DFT results

B solute at the Σ = 7 (111) twist boundary in face-centred cubic Cu, areal solute density 0.86 atoms/nm²; r2SCAN (remark: this method missed its lab check); segregation energy from its most stable site in bulk Cu (negative if bound) (most stable site): -0.59 eV
C atom migration along the coincidence-matched Cu(111)/TiN(111) heterointerface with N-terminated TiN, 4:3 coincidence cell, rotation angle 30°, TiN strained by -2.4% and -2.4%; r2SCAN (remark: this method missed its lab check; an idealized interface); segregation energy from its most stable site in bulk Cu (negative if bound): -0.05 eV